(101) Zr4RuRh surface (P4/mmm), slab thickness = 15.6 Å by LDA → vacuum work function 3.3 eV
orthorhombic WO3 (Pbcn), Ru_{W}, 1/8 substitution by HLE16 → total spin moment m_s of the cell 2.001 Bohr magnetons, maximum spin magnetic moment on a single atom 1.140 Bohr magnetons
(110) ScPtAgIn surface (F-43m), slab thickness = 7.0 Å by PBEsol (remark: doubtful) → mean density of states in a window of roughly ±0.2 eV centred on E_F 0.495 states/eV per atom
(010) ZrSSe surface (Pnma), slab thickness = 5.8 Å by r2SCAN → surface energy 0.9 J m⁻²
(111) Ti3Te surface (Pm-3m), slab thickness = 9.4 Å by PBEsol → mean density of states in a window of roughly ±0.2 eV centred on E_F 1.175 states/eV per atom
Ti2Ga5 (P4/mbm), neutral Ga_{Ti}, 42-atom supercell, Ga-rich conditions by PET-OMat-S (machine-learned potential) → energy of formation 0.2 eV
SnPt3S4Se4 (Cm) by HSE06+D3(BJ) → calculated smallest direct gap 0.913 eV
(001) ordered Hf0.8Ti0.2N surface (I4/m), slab thickness = 6.7 Å by r2SCAN+SOC → calculated band-gap energy 0.0 eV
Cs3H2F (I4/mmm) by PET-MAD-S 1.6 (machine-learned potential) → cell volume per atom 30 Å^3/atom
(10-10) CoV surface (P6_3/mmc), slab thickness = 4.1 Å by r2SCAN (remark: doubtful) → surface energy 2.9 J m⁻²
Pd5HgSe (P4/mmm), neutral V_{Hg}, 28-site supercell, all Δμ = 0 relative to the elemental phases by PBEsol → energy of formation 2.4 eV
PbCd3S4 (Cm) by N12 → calculated smallest direct gap 1.951 eV
Hf6N5 (C2/m) by PBEsol → K_0 249 GPa
MgCd5Se6 (R3), As_{Se} (site 2 of 4), 1/12 substitution by r2SCAN → unit-cell edge length a 7.446 Å, cell parameter along the c axis 21.30 Å, average of the 4 shortest interatomic distances from the doping site 2.602 Å, change in average atomic volume -0.118 %
AuCoS2 (P2/c), (010) surface, 6.6 Å film by PBEsol → vacuum work function 5.0 eV
(10-10) MgGdAg surface (P-62m), slab thickness = 13.2 Å by r2SCAN (remark: not the ground state) → mean density of states in a window of roughly ±0.2 eV centred on E_F 0.743 states/eV per atom, spin polarization near the Fermi level 29.71 %
(11-20) MgHf2C surface (R-3m), slab thickness = 6.5 Å by r2SCAN → vacuum work function 3.3 eV
B2 YAl by MS0 (remark: doubtful) → mean density of states in a window of roughly ±0.4 eV centred on E_F 0.324 states/eV per atom
TaNb4C5 (R-3m), neutral C vacancy (site 1 of 3), 40-atom cell, from the pure elements by r2SCAN+SOC (remark: doubtful: it includes the strain energy of another functional's geometry) → energy of formation 0.5 eV
(11-20) ZnAlSbTe surface (R3m), slab thickness = 8.7 Å by HSE12 (remark: doubtful: it includes the strain energy of another functional's geometry) → surface energy 0.5 J m⁻²
tetragonal Sr2CoMoO6 by r2SCAN → mean density of states in a window of roughly ±0.4 eV centred on E_F 0.188 states/eV per atom, maximum spin magnetic moment on a single atom 2.690 Bohr magnetons
(11-20) PdAu2 surface (R-3m), slab thickness = 8.5 Å by LDA → mean density of states in a window of roughly ±0.2 eV centred on E_F 0.519 states/eV per atom
Sn3PbSSe2Te (I4/mmm) by PET-MAD-S 1.6 (machine-learned potential) → maximum phonon frequency at Γ (simulation cell) 191.5 cm-1
AlGaTiO5 (Cmc21) by PBEsol → cell volume per atom 11 Å^3/atom
Tl2ReBr6 (C2/m) by HSE06 (remark: not the ground state) → net magnetization 0.3 Bohr magnetons per atom
UWC2 (Pnma) by r2SCAN → cell volume per atom 12 Å^3/atom
(001) ullmannite-type IrSbSe surface (P2_13), slab thickness = 12.4 Å by r2SCAN → CBM depth below vacuum 4.6 eV
(010) NaO surface (Immm), slab thickness = 14.5 Å by LDA → ionization energy 4.0 eV
Ca3V2O8 (C2/m) by CHGNet 0.3.0 (machine-learned potential) (remark: doubtful: it relaxed to a cell whose proportions differ from the given one's by over 8%) → cell volume per atom 14 Å^3/atom
CaCu5-type YFe5, La_{Y}, 1/6 substitution by PBEsol+DMFT → largest paramagnetic-state d-shell local moment at long times 1.810 Bohr magnetons, maximum equal-time d-shell moment 2.367 Bohr magnetons
Mn3Ru2CoAs3 (Amm2), (010) surface, 11.0 Å film by PBEsol → surface energy 1.9 J m⁻²
(11-20) CsGaBiH surface (P3m1), slab thickness = 11.3 Å by MGGAC → ionization energy 4.0 eV